First-principles data

According to transition-state theory on r2SCAN+rVV10, one Kr atom in amorphous SiO2 of ordinary density, built by bond switching (at one cell's bottleneck, in a ring of 7 Si and 7 O atoms, centred 2.22 Å from the nearest atom of the undisturbed glass, closest contact Kr to O 2.69 Å) (remark: this method missed its lab check on average over such films; the glass is a bond-switching model; uncertain by an order of magnitude or more; this model of silica is too open, and so too permeable) has a log₁₀ gas permeability in mol·m/(m²·s·Pa), that cell, dilute limit, 25 °C of -48.8, a log₁₀ gas permeability in mol·m/(m²·s·Pa), that cell, dilute limit, 200 °C of -36.2, a log₁₀ gas permeability in mol·m/(m²·s·Pa), that cell, dilute limit, 400 °C of -29.7 and a log₁₀ gas permeability in mol·m/(m²·s·Pa), that cell, dilute limit, 900 °C of -23.2.